Simulation summary

Electrons in the conduction band of Sr6YAl(BO3)6 (space group R-3, #148) was studied in r2SCAN+SOC, where its Seebeck coefficient at 300 K (doping 1e+18 per cm³) equals -410 μV/K, its Seebeck coefficient at 300 K (doping 1e+19 per cm³) equals -218 μV/K, its Seebeck coefficient at 300 K (doping 1e+20 per cm³) equals -72 μV/K and its Seebeck coefficient at 300 K (doping 1e+21 per cm³) equals -9 μV/K.